According to DFT-PBEsol, ordered In$_{0.25}$Ga$_{0.75}$As$_{0.5}$Sb$_{0.5}$ (Cm, #8) has a shear modulus (Hill average) of 30.78 GPa, a Young's modulus (Hill average) of 77.99 GPa, a Poisson's ratio (Hill average) of 0.267 and a Vickers hardness (empirical estimate) of 4.648 GPa.